Crystal, Symmetry, Case, Theory, Remark, Result
FePt2Ga (100), I4/mmm, 7.8 Å film, SCAN+rVV10, -, net spin moment 0.9 Bohr magnetons per atom
cubic lanthanum sesquioxide, -, "Gd replacing La (site 1 of 2), 1 in 16", DFT (PBEsol), -, a-axis lattice constant 11.24 Å; average distance from the dopant site to its 6 nearest neighbors 2.340 Å; ΔV_atom/V_atom -0.887 %
ordered Mg0.125Zn0.5Cd0.375S0.25Se0.25Te0.5, P1, -, MACE-MPA-0+D3(BJ) (machine-learned potential), -, B0 51 GPa
BaGa4O7, Pmn21, "Pb replacing Ga (site 2 of 2), 1 in 16", r²SCANh, doubtful, calculated width of the largest electronic gap close to EF 1.570 eV
MoReS3Se, Cm, "freestanding sheet, 1 layer", r²SCAN+SOC, doubtful, workfunction 4.3 eV
ScTi2Sb (110), Cmcm, 7.8 Å film, SCAN+rVV10, doubtful: it includes the strain energy of another functional's geometry, specific surface energy 2.1 J/m^2
ordered Mg0.5Cd0.25Hg0.25Te0.75Se0.25, P1, -, DFT (r2SCAN), -, polycrystalline transverse sound velocity 1.658 km/s; elastic Debye temperature θD 173.4 K
V2Rh3 (110), Immm, 8.6 Å film, vdW-DF3-opt2, -, DOS within ~0.2 eV of EF 1.177 states/eV per atom
HfTaNbN3, P3m1, "neutral interstitial O, 48-atom cell, from the pure elements", hybrid DFT (HSE06), doubtful: it includes the strain energy of another functional's geometry, defect formation energy 0.9 eV
W2MoSiC4, P3m1, -, DFT (r2SCAN), -, ΔHf 0.3 eV atom⁻¹
CaMgP, I4/mmm, "Pb replacing Mg, 1 in 10", HSEsol, -, calculated energy gap between occupied and unoccupied states 0.019 eV
ZrPdAg (110), I4mm, 9.8 Å film, r²SCAN+SOC, -, specific surface energy 1.5 J/m^2